Computed values

DFT (PBEsol) predicts that Co1 Hf1 Si1 (space group F-43m) has a density of electronic states g(E) within roughly 0.2 eV on either side of the Fermi level of 1.445 states/eV per atom, a Fermi-surface average of vF of 1.724 10⁵ m/s, a spin polarization around the Fermi energy of -24.89 %, a GH of 50.20 GPa, a modulus of elasticity (Hill average) of 136.8 GPa and an elastic modulus C11 of 265.5 GPa. RPBE gives Ge1 Mo1 Si3 Ti1 (space group C2) a density of electronic states g(E) within roughly 0.2 eV on either side of the Fermi level of 0.428 states/eV per atom. RPBE predicts that N1 Ta1 (space group P63/mmc) (biaxial ε∥ = -1%, (11-20) plane) has a density of electronic states g(E) within roughly 0.2 eV on either side of the Fermi level of 0.164 states/eV per atom and a Fermi-surface average of vF of 4.244 10⁵ m/s. DFT (PBEsol) gives Al4 Cu2 Ni1 Pt1 (space group Pmmm) (biaxial ε∥ = +1%, (001) plane) a density of electronic states g(E) within roughly 0.2 eV on either side of the Fermi level of 0.246 states/eV per atom, a strain energy of 0.905 meV per atom and a half-trace of the in-plane stress tensor (compression negative) of 1.132 GPa. DFT (LDA) predicts that Co1 Ti1 (space group P-6m2) has a density of electronic states g(E) within roughly 0.2 eV on either side of the Fermi level of 1.296 states/eV per atom and a Fermi-surface average of vF of 2.298 10⁵ m/s. WC predicts that B8 Mn1 Mo1 (space group P2/m) has a density of electronic states g(E) within roughly 0.2 eV on either side of the Fermi level of 0.146 states/eV per atom, a spin polarization around the Fermi energy of 17.95 % and a maximum local spin moment of 0.642 Bohr magnetons. DFT (PBEsol) gives Al4 Ni3 Pt1 (space group R3) a density of electronic states g(E) within roughly 0.2 eV on either side of the Fermi level of 0.255 states/eV per atom. DFT (PBEsol) predicts that N1 Zr1 (space group F-43m) (with the lattice vectors of NbN) has a density of electronic states g(E) within roughly 0.2 eV on either side of the Fermi level of 0.313 states/eV per atom and a Fermi-surface average of vF of 7.174 10⁵ m/s. DFT (PBE) predicts that Mo1 P3 Ta1 W1 (space group Amm2) has a density of electronic states g(E) within roughly 0.2 eV on either side of the Fermi level of 0.418 states/eV per atom. rSCAN gives NiAs-type MoN (space group P63/mmc) a density of electronic states g(E) within roughly 0.2 eV on either side of the Fermi level of 0.460 states/eV per atom and a Fermi-surface average of vF of 7.063 10⁵ m/s. WC gives Gd1 Ge2 Ru2 (space group I4/mmm) (biaxial ε∥ = +1%, (001) plane) a density of electronic states g(E) within roughly 0.2 eV on either side of the Fermi level of 0.507 states/eV per atom, a spin polarization around the Fermi energy of -3.24 % and a maximum local spin moment of 7.190 Bohr magnetons. RPBE predicts that Al2 Li3 (space group R-3m) (biaxial ε∥ = +1%, (0001) plane) has a density of electronic states g(E) within roughly 0.2 eV on either side of the Fermi level of 0.204 states/eV per atom, a strain energy of 1.093 meV per atom and a half-trace of the in-plane stress tensor (compression negative) of 1.167 GPa. optB86b-vdW predicts that InGa2As2Sb (space group P3m1) (remark: doubtful) has a density of electronic states g(E) within roughly 0.2 eV on either side of the Fermi level of 0.029 states/eV per atom. PBE+SOC predicts that SiSn (space group Fm-3m) (remark: doubtful: the k-mesh, or the interpolation on it, may be too coarse) has a density of electronic states g(E) within roughly 0.2 eV on either side of the Fermi level of 0.507 states/eV per atom and a Fermi-surface average of vF of 12.95 10⁵ m/s. DFT (LDA) gives ScNbSi2 (space group Pmc21) a density of electronic states g(E) within roughly 0.2 eV on either side of the Fermi level of 0.266 states/eV per atom. DFT (PBEsol) gives rutile VO2 (space group P42/mnm) a density of electronic states g(E) within roughly 0.2 eV on either side of the Fermi level of 0.507 states/eV per atom, a spin polarization around the Fermi energy of 82.84 % and a maximum local spin moment of 0.801 Bohr magnetons.